* (2×1)-reconstructed Ge(100) surface with each dimer atom capped by a single H, etch step (*Ge)2GeH2 → the surface without it + GeH2(g) (GeH2 leaving; once the site has reacted with 1 H2), simulation box with 1.28 nm² in-plane area: r²SCAN+rVV10 outward surface dipole change per cell from before to after the step, with any gas-phase product removed -0.06 e Å
* (10-10) face of GaN with one F adsorbed on each topmost Ga site and one H on each topmost N site, etch step *GaF + *NH + HF(g) → *GaF-F + *NH-H (HF splitting its H-F bond over GaF and NH), simulation box with 0.99 nm² in-plane area: r²SCAN+rVV10 Δμ_⊥ per cell (initial surface → adsorbed products, outward positive) -0.14 e Å
* H-covered Si(110), neutral Ga atom on Si's site, 1.25 nm² cell: r²SCAN+rVV10 change in the cell's outward dipole (with Ga in the top atomic layer, from the slab with Ga in the sixth atomic layer) -0.40 e Å, change in the cell's outward dipole (with Ga in the second atomic layer, from the slab with Ga in the sixth atomic layer) -0.29 e Å, change in the cell's outward dipole (with Ga in the third atomic layer, from the slab with Ga in the sixth atomic layer) -0.21 e Å, change in the cell's outward dipole (with Ga in the fourth atomic layer, from the slab with Ga in the sixth atomic layer) -0.14 e Å, change in the cell's outward dipole (with Ga in the top atomic layer, without that site's H, from the slab with Ga in the sixth atomic layer) -0.03 e Å
* bare α-quartz SiO2(0001), dangling bonds closed as Si–O–Si bridges, etch step (*O)3SiF + HF(g) → (*O)2SiF2 + *OH (HF breaking the Si-O back bond; once the site has reacted with 1 HF), simulation box with 1.44 nm² in-plane area: r²SCAN+rVV10 change in outward dipole moment per cell from the initial surface to the transition state 0.04 e Å, Δμ_⊥ per cell (initial surface → adsorbed products, outward positive) 0.04 e Å